Calculated properties

## CsCl-type CrFe
MEAM (force field) results
enthalpy of mixing ΔH$_{mix}$ with respect to pure Im$\bar{3}$m chromium and Im$\bar{3}$m iron: 97.00 meV atom⁻¹

## Cr3Fe in Fm-3m
PET-OMat-S (machine-learned potential) results
remark: not the ground state
enthalpy of mixing ΔH$_{mix}$ with respect to pure Im$\bar{3}$m chromium and Im$\bar{3}$m iron: 116.2 meV atom⁻¹